First-principles data

Formula & Space group & Method & a [angstrom] & Lattice constant b [angstrom] & c-axis length [angstrom] & Density [g/cm3] & Average nearest-neighbor distance [angstrom] & Shortest nearest-neighbor distance [angstrom] \\
\hline
CoNiB2 & Amm2 & DFT (PBEsol) & 2.976 & 2.871 & 7.217 & 7.502 & 1.932 & 1.807 \\